{"formula": "As2BaFeMn", "sg": "I-4m2", "case": "Cu-on-Mn substitution, 1-in-5 replacement", "xc": "DFT-r2SCAN", "density of states within about 0.4 eV of the Fermi energy [states/eV per atom]": 0.570, "spin polarization near EF [%]": -10.55, "total magnetization of the cell [Bohr magnetons]": 32.43, "largest local magnetic moment (spin contribution) [Bohr magnetons]": 3.910}